Calculated properties

## tetragonal H4 Mn1 V1 (P4/mmm)
DFT (r2SCAN) results
calculated energy gap: 0.00 eV

## monoclinic Ga2 S1 Se2 (Cc)
hybrid DFT (HSE06) results
calculated energy gap: 2.72 eV

## orthorhombic carbon dioxide (Pbcn)
hybrid DFT (HSE06) results
calculated energy gap: 8.42 eV

## tetragonal Ag1 Ga4 P3 Se2 (P-4m2)
r2SCAN+rVV10 results
calculated energy gap: 0.52 eV

## trigonal B4 C3 Re2 W3 (P3m1)
DFT (r2SCAN) results
calculated energy gap: 0.00 eV

## monoclinic Mo1 Nb1 O7 Sc1 (Cm)
DFT (r2SCAN) results
calculated energy gap: 1.97 eV

## orthorhombic Mg4 O5 Sr1 (Cmc21)
DFT (r2SCAN) results
calculated energy gap: 3.12 eV

## Mo4N3 (Imm2)
r2SCAN+rVV10 results
calculated energy gap: 0.00 eV

## triclinic B2 N2 Se1 (P1)
DFT (r2SCAN) results
calculated energy gap: 2.06 eV

## rhombohedral Al1 As1 Be1 Te1 (R3m)
hybrid DFT (HSE06) results
calculated energy gap: 2.32 eV

## monoclinic F8 Fe1 Mn1 Xe1 (P2/m)
r2SCAN+rVV10 results
calculated energy gap: 0.11 eV

## tetragonal Pd1 Te4 (P4/mmm)
r2SCAN+rVV10 results
calculated energy gap: 0.00 eV

## cubic Mg1 N4 Ta2 (Fd-3m)
B3LYP results
calculated energy gap: 1.65 eV

## rhombohedral C1 Hf2 N3 Zr2 (R-3m)
DFT (r2SCAN) results
calculated energy gap: 0.00 eV

## tetragonal Ge3 Mg5 Sr1 (P4/nmm)
DFT (r2SCAN) results
calculated energy gap: 0.35 eV

## triclinic Nb1 Sn3 Te5 (P-1)
r2SCAN+rVV10 results
calculated energy gap: 0.00 eV